substrate-free Hf0.5Zr0.5O2 film 8 cation layers thick, cut parallel to the (-101) plane of the monoclinic P21/c crystal, alternating Hf and Zr planes, 1 O replaced by NH per 35 Å² cell on each surface; LDA on r2SCAN+rVV10 geometries (remark: not checked against measurements; sensitive to the arrangement of H); magnitude of the difference between its faces' vacuum levels: 0.01 eV